DFT results

Q: What does DFT (r2SCAN) give for the (001) surface of Sr2NiReO6 (space group I4/m) (ending in half a plane of Sr2O2 over NiReO4)?
A: The E_vac − E_F is 2.4 eV.